{"compound": "TaNiRuZn", "space_group": "I-4m2", "system": "99Ru Mössbauer spectrum", "method": "r2SCAN meta-GGA", "Ru Mössbauer isomer shift with respect to ruthenium metal [mm/s]": -0.11, "ruthenium nuclear quadrupole coupling e²Qq [mm/s]": 0.12, "EFG V_zz (Ru) [×10²¹ V/m²]": 1.57, "ruthenium electric field gradient (EFG) asymmetry parameter": 0.00}
{"compound": "Ca3SbP", "space_group": "Pmmn", "method": "r2SCAN+rVV10", "hole effective mass along the b axis [m_0]": 0.29, "effective mass of holes in the a direction [m_0]": 2.2, "hole eff. mass (c direction) [m_0]": 5.0}